Computed values

amorphous Al2O3 surface with an OH density of 7.2 nm⁻², butylphosphonic acid adsorbed, A = 1.11 nm² per cell by transition-state theory on optB88-vdW//r2SCAN+rVV10 (remark: not checked against measurements; one patch of a glass that a learned potential made; the slab has a lower form) -> Arrhenius activation energy of molecular desorption (250 °C) 2.59 eV, log10 of the rate constant of molecular desorption in s⁻¹ (150 °C) -8.7, log10 of the rate constant of molecular desorption in s⁻¹ (250 °C) -2.8, log10 of the rate constant of molecular desorption in s⁻¹ (350 °C) 1.2, log10 of the rate constant of molecular desorption in s⁻¹ (450 °C) 4.1
amorphous HfO2 surface with an OH density of 6.7 nm⁻², bis(cyclopentadienyl)dimethylhafnium adsorbed on a full inhibitor layer of (dimethylamino)trimethylsilane (bound by SiMe3(NMe2) + H* → SiC3H9* + C2H7N; 2.5 per nm²), A = 1.19 nm² per cell by transition-state theory on HSE06-D3(BJ)//r2SCAN+rVV10 (remark: not checked against measurements; one patch of a glass that a learned potential made; with estimated vibrations) -> Arrhenius activation energy of molecular desorption (250 °C) 0.76 eV, log10 of the rate constant of molecular desorption in s⁻¹ (150 °C) 8.8, log10 of the rate constant of molecular desorption in s⁻¹ (250 °C) 10.5, log10 of the rate constant of molecular desorption in s⁻¹ (350 °C) 11.7
bare W(110) surface, HfCl4 adsorbed on a full inhibitor layer of 1,2-ethanedithiol (bound by ethanedithiol → C2H4* + 2 S* + H2; 2.0 per nm²), less one molecule per cell,, A = 1.48 nm² per cell by transition-state theory on optB88-vdW//r2SCAN+rVV10 (remark: not checked against measurements; with estimated vibrations) -> Arrhenius activation energy of molecular desorption (250 °C) 1.88 eV, log10 of the rate constant of molecular desorption in s⁻¹ (150 °C) -4.1, log10 of the rate constant of molecular desorption in s⁻¹ (250 °C) 0.2, log10 of the rate constant of molecular desorption in s⁻¹ (350 °C) 3.1
amorphous Si3N4 surface with 4.3 NH2 nm⁻² and 4.3 NH nm⁻², GeCl4 adsorbed, A = 1.16 nm² per cell by transition-state theory on rev-vdW-DF2//r2SCAN+rVV10 (remark: not checked against measurements; includes a surface proton's move; one patch of a glass that a learned potential made; the slab has a lower form) -> Arrhenius activation energy of molecular desorption (250 °C) 0.90 eV, log10 of the rate constant of molecular desorption in s⁻¹ (150 °C) 6.3, log10 of the rate constant of molecular desorption in s⁻¹ (250 °C) 8.3, log10 of the rate constant of molecular desorption in s⁻¹ (350 °C) 9.7, log10 of the rate constant of molecular desorption in s⁻¹ (450 °C) 10.7
amorphous SiO2 surface with an OH density of 4.1 nm⁻², (2,4-dimethylpentadienyl)(ethylcyclopentadienyl)ruthenium adsorbed on a full inhibitor layer of acetic acid (bound by AcOH + OH* → C2H3O2* + H2O; 3.4 per nm²), less one molecule per cell,, A = 1.45 nm² per cell by transition-state theory on r2SCAN+rVV10 (remark: not checked against measurements; one patch of a glass that a learned potential made; the slab has a lower form; with estimated vibrations) -> Arrhenius activation energy of molecular desorption (250 °C) 0.66 eV, log10 of the prefactor of molecular desorption in s⁻¹ (250 °C) 18.9, log10 of the rate constant of molecular desorption in s⁻¹ (150 °C) 11.1, log10 of the rate constant of molecular desorption in s⁻¹ (250 °C) 12.6
bare Ru(0001) surface, tricarbonyl(1,3-cyclohexadiene)ruthenium adsorbed, A = 1.01 nm² per cell by transition-state theory on optB88-vdW//r2SCAN+rVV10 (remark: not checked against measurements) -> Arrhenius activation energy of molecular desorption (250 °C) 3.27 eV, log10 of the rate constant of molecular desorption in s⁻¹ (150 °C) -18.2, log10 of the rate constant of molecular desorption in s⁻¹ (250 °C) -10.7, log10 of the rate constant of molecular desorption in s⁻¹ (350 °C) -5.6, log10 of the rate constant of molecular desorption in s⁻¹ (450 °C) -2.0
bare Mo(110) surface, tetrakis(dimethylamido)molybdenum adsorbed, A = 1.12 nm² per cell by transition-state theory on r2SCAN+rVV10 (remark: the adsorbed molecule has a nearly broken bond) -> Arrhenius activation energy of molecular desorption (250 °C) 4.29 eV, log10 of the prefactor of molecular desorption in s⁻¹ (250 °C) 22.2, log10 of the rate constant of molecular desorption in s⁻¹ (150 °C) -28.9, log10 of the rate constant of molecular desorption in s⁻¹ (250 °C) -19.1, log10 of the rate constant of molecular desorption in s⁻¹ (350 °C) -12.5, log10 of the rate constant of molecular desorption in s⁻¹ (450 °C) -7.8